First-principles data

We ran RPBE on a single adsorbed Cu atom on Cu(100) surface-alloyed with Sb to 25% of the top layer (remark: the same calculation in r2SCAN+rVV10 missed its lab check on metal adatoms; the adatom is metastable, as it's lower once it enters or rearranges the surface; the added element's arrangement is assumed) and found that its adsorption energy relative to the free atom (negative = bound) is -2.067 eV. When a single Cu adatom on Ru(0001) with Ir in a quarter of its top layer is calculated with PBEsol (remark: the same calculation in r2SCAN+rVV10 missed its lab check on metal adatoms; the added element's arrangement is assumed), the adsorption energy relative to the free atom (negative = bound) is -3.602 eV. We ran PBEsol on a single adsorbed Rh atom on Rh(111) surface-alloyed with Ge to 25% of the top layer (remark: the same calculation in r2SCAN+rVV10 missed its lab check on metal adatoms; the added element's arrangement is assumed) and found that its adsorption energy relative to the free atom (negative = bound) is -5.149 eV. When a single adsorbed copper atom on (110)-oriented tungsten strained 1.5% in biaxial tension is calculated with RPBE (remark: the same calculation in r2SCAN+rVV10 missed its lab check on metal adatoms), the adsorption energy relative to the free atom (negative = bound) is -3.122 eV. When a single W adatom on Mo(110) with Ni in a quarter of its top layer is calculated with PBEsol (remark: the same calculation in r2SCAN+rVV10 missed its lab check on metal adatoms; the added element's arrangement is assumed), the adsorption energy relative to the free atom (negative = bound) is -7.604 eV. We ran PBEsol on a lone molybdenum adatom on a pseudomorphic Ti monolayer film on Ta(110) (remark: the same calculation in r2SCAN+rVV10 missed its lab check on metal adatoms; the added element's arrangement is assumed) and found that its adsorption energy relative to the free atom (negative = bound) is -5.494 eV. When a single iridium adatom on a pseudomorphic rhodium monolayer on iridium (111) is calculated with PBEsol (remark: the same calculation in r2SCAN+rVV10 missed its lab check on metal adatoms; the added element's arrangement is assumed), the adsorption energy relative to the free atom (negative = bound) is -5.775 eV.